First-principles data

indium gallium zinc oxide (P2/m, #10), tin–fluorine defect pair (Sn_Ga–F_i), spin-1/2 centre with charge +1 and pseudo-Cs symmetry, Ga/Zn row-ordered structure / PBEsol on HSE06 geometries / net spin magnetization summed over all F sites: 0.03 electrons / net spin magnetization summed over all Ga sites: -0.01 electrons / net spin magnetization summed over all In sites: 0.00 electrons / net spin magnetization summed over all O sites: 0.95 electrons / net spin magnetization summed over all Sn sites: 0.00 electrons / net spin magnetization summed over all Zn sites: 0.03 electrons
wurtzite gallium mononitride (P6_3mc, #186), oxygen–fluorine defect pair (O_N–F_i), spin-1/2 center with charge +1 and roughly C1 symmetry / DFT-HSE06 (remark: this charge is never the stable one) / net spin magnetization summed over all F sites: 0.06 electrons / net spin magnetization summed over all Ga sites: -0.01 electrons / net spin magnetization summed over all N sites: 0.95 electrons / net spin magnetization summed over all O sites: 0.00 electrons
monoclinic HfO2 (P21/c), F on O's site, charge 0, spin 1/2, on the O site with 3 Hf at a mean 2.08 Å, about C1 symmetry / PBEsol on HSE06 geometries / net spin magnetization summed over all F sites: 0.01 electrons / net spin magnetization summed over all Hf sites: 0.63 electrons / net spin magnetization summed over all O sites: 0.36 electrons
c-diindium trioxide, fluorine in an interstitial position (F_i), spin-1/2 center with charge 0 and roughly C1 symmetry / DFT-HSE06 / net spin magnetization summed over all F sites: 0.07 electrons / net spin magnetization summed over all In sites: -0.02 electrons / net spin magnetization summed over all O sites: 0.94 electrons
α-quartz SiO2 (P3221), interstitial F, charge 0, spin 1/2, about C1 symmetry / DFT-HSE06 / net spin magnetization summed over all F sites: 0.00 electrons / net spin magnetization summed over all O sites: 1.00 electrons / net spin magnetization summed over all Si sites: -0.01 electrons